Calculations on vanadium on the magnesium site in magnesia (Fm$\bar{3}$m) (S = 1 center, net charge +1, near-D4h geometry) with DD-PBE0 on HSE06 geometries yield a total spin population on the Mg atoms of 0.01 electrons, a total spin population on the O atoms of 0.13 electrons and a total spin population on the V atoms of 1.86 electrons.